Simulation summary

Q: What does DD-PBE0 give for a single F-for-O substitution in a low-density model of amorphous InGaZnO4 at 5.24 g/cm³ (remark: a learned potential made the glass; not checked against measurements)?
A: The standard deviation over sites of the Fermi level, counted upwards from the conduction band minimum, at which the ion takes two electrons and parts into a neutral O vacancy and a distant ion (charge +1) is 0.20 eV.

Task: estimate the PW6B95-D3(BJ)//ωB97X-D3(BJ) result for the reactant complex of the gas-phase ligand exchange Ta((CH3)3CN)(N(CH3)2)3 + AlH(CH3)2 → TaH((CH3)3CN)(N(CH3)2)2 + Al(N(CH3)2)(CH3)2 (spin singlet) (remark: not checked against measurements).
Answer: H(298 K) − ΣH(free reactants, 298 K) -163.1 kJ/mol

Q: What does r2SCAN with HSE06 band edges give for Ni_{Al} in CuAu-I Ga0.5Al0.5As (ordered structure, atoms exchanged with the bulk elements) (remark: not checked against measurements)?
A: The defect formation energy with E_F halfway between the VBM and CBM is 1.94 eV and the lowest-formation-energy charge state at midgap is -1 e.

Task: estimate the RPBE//r2SCAN+rVV10 result for the reaction Zr* + 4 F* + 3 H2(g) → Zr vacancy + ZrH3F(g) + 3 HF(g) at a top Zr atom (originally bonded to 6 F; already out on the surface, 6.4 Å from its lattice site) on fluorinated monoclinic ZrO2(-111), with 18.0 F per nm² (in a rebuilt form of the surface, 1.33 nm² cell) (remark: r2SCAN+rVV10 missed its lab check on which materials etch; the surface has many rebuilt forms, and lower ones may exist; the surface is metastable, as it has a lower form).
Answer: energy change of the overall reaction per etched atom 7.58 eV

Task: estimate the self-consistent HSE06 on r2SCAN+rVV10 geometries result for an orthorhombic (Pca2_1) Hf0.5Zr0.5O2(001) ferroelectric capacitor with N-terminated WN(0001) electrodes at zero bias (thickness = 8 cation planes, ordered alloy configuration, misfit strain applied to the NiAs-type WN electrodes, abrupt interfaces and a single domain assumed, polarization w.r.t. nonpolar cubic fluorite) (remark: the same calculation in HSE06 missed its lab check; the electrode is strained by up to 7.2%; the relaxation didn't fully converge; an electrode reconstructed; a hybrid is unreliable in the metal).
Answer: Schottky barrier for electrons Φ_Bn (P away from the contact) 1.51 eV and p-type SBH (polarization into the interface) 2.12 eV

Q: What does GGA-PBEsol give for the band of the Si-O stretch of OH bonded to Hf and Si (one mode per cell) at the reacting site before the step O-HfBr3* + H2S → O-HfBr2(SH)* + HBr (earlier: HfBr4 binds at O-H and loses Br as HBr) on α-cristobalite SiO2(101) surface with 4.9 single silanol groups per nm² (1.6 nm² per periodic cell) (remark: not checked against measurements; less sure, as it couples to atoms that were held; rough, from few k-points)?
A: The per-cell infrared absorption intensity summed over x and y in the surface plane is 290 km/mol.

Task: estimate the HSE result for Fe_{Si} in zinc-blende Si0.5Ge0.5 (an ordered alloy, charge 0, spin 2, about C3v symmetry, nucleus: Ge with 3 Si at 2.38 to 2.41 Å and 1 Fe at 2.43 Å, 2.43 Å from the atom with the most spin, mean of 3 alike).
Answer: N↑ − N↓ in the atom's Voronoi cell 0.076 electrons, local s-channel spin population (PAW-sphere projection) 0.006 electrons, integrated p spin density inside the atomic PAW sphere 0.016 electrons and atomic d spin population ρ_d (PAW sphere) 0.005 electrons

Q: What does RPBE//rev-vdW-DF2 give for the bond scission NH3(a) → NH2(a) + H(a) on Mo(321) with an ethylbenzene adlayer of 1.2 molecules/nm² (1.67 nm² cell, PhEt: ethylbenzene) (remark: the clean surface's cell may differ in width)?
A: The difference in gas-referenced transition-state energy between the covered and clean surfaces (covered − clean) is 0.23 eV.

Q: What does rev-vdW-DF2 give for the band of the C-H stretch of CH2 bonded to Al and C (the higher in wavenumber of 2 such; one mode per cell) at the reacting site after the step O-H* + AlEt3 → O-AlEt2* + C2H6 on hydroxyl-terminated monoclinic HfO2(-111) with 2.3 terminal and 2.3 bridged OH per nm² (1.3 nm² per periodic cell) (remark: such values missed their lab check in r2SCAN+rVV10; the product may have lower forms)?
A: The band position (harmonic approximation) is 2912 1/cm.

Q: What does r2SCAN+rVV10 give for InMe3 adsorbed on hydroxylated α-Al2O3(1-102), with 4.1 terminal OH and 4.1 bridging OH per nm² (molecular adsorbate, areal density 0.82 nm⁻²)?
A: The slab deformation energy is 1.21 eV, the adsorbate strain energy (distortion/interaction analysis) is 1.63 eV, the interaction energy between the deformed adsorbate and the deformed surface is -4.22 eV and the nonlocal dispersion contribution to the adsorption energy is -0.44 eV.

Q: What does PBEsol on HSE06 geometries give for the (Ga_{Al} + v_{Al}) complex in w-aluminum nitride (charge 0, spin 3/2, about Cs symmetry, nucleus: N with 3 Al at 1.86 to 1.88 Å, with the most spin, mean of 2 alike)?
A: The isotropic hyperfine parameter A_iso of ¹⁴N is 7.59 MHz, the dipolar hyperfine coupling T of ¹⁴N (A∥ = A_iso + 2T) is 9.28 MHz, the quadrupolar coupling constant C_Q for nitrogen-14 is 4.00 MHz and the N↑ − N↓ in the atom's Voronoi cell is 0.628 electrons.

Task: estimate the PBEsol on rescaled r2SCAN geometries result for S at a vacancy trap on the Al sublattice of Ni2Al3 (space group P-3m1, #164) (most favorable of the nonequivalent Al sites, S surrounded by 5 Ni and 6 Al atoms) (remark: not checked against measurements; the lowest interstitial has a host atom off its site, which may take a high barrier to reach; in the undisturbed crystal it would dissolve less, bind to vacancies more strongly and perhaps move faster; includes the vacancy's move to another kind of site).
Answer: ZPE-uncorrected E_bind(S_i–vacancy) with attraction taken as positive 2.94 eV and E_b(S–vacancy) for interstitial S (positive = bound, incl. r²SCAN ZPE) 2.95 eV